DFT results

Crystal  Space group  Method  Remark  Result
orthorhombic IrLuO4  Pnma, No. 62  DFT (r2SCAN)  -  largest atomic moment 0.77 μB; magnetisation 0.00 T; lead of parallel spins over the best other order -47 meV per magnetic atom
tetragonal Cr7Ge  P4/mmm, No. 123  DFT (r2SCAN)  -  largest atomic moment 2.60 μB; magnetisation 0.22 T; size of the spin polarisation at Fermi level 86 %
BaV10O17  C2/c  r²SCAN+U  the magnetic order is undecided  largest atomic moment 1.48 μB; magnetisation 0.38 T; lead of parallel spins over the best other order -19 meV per magnetic atom
tetragonal GaBe2Ni4Mn  P4/mmm, No. 123  DFT (r2SCAN)  -  largest atomic moment 3.50 μB; magnetisation 0.72 T; size of the spin polarisation at Fermi level 11 %; lead of parallel spins over the best other order 25 meV per magnetic atom
Cu2(O2)(SeO4)  P2/c  r²SCAN+rVV10  -  largest atomic moment 0.57 μB; magnetisation 0.00 T; lead of parallel spins over the best other order -71 meV per magnetic atom
monoclinic RuCu2O5  P2/m, No. 10  DFT (r2SCAN)  -  largest atomic moment 1.18 μB; magnetisation 0.02 T; size of the spin polarisation at Fermi level 1 %
orthorhombic VLa2O5  Pnma, No. 62  r²SCAN+U  the magnetic order is undecided  largest atomic moment 0.74 μB; magnetisation 0.00 T; lead of parallel spins over the best other order 0.0 meV per magnetic atom
orthorhombic Au2Ca2O3  Pmm2, No. 25  DFT (r2SCAN)  the magnetic order is undecided  largest atomic moment 0.14 μB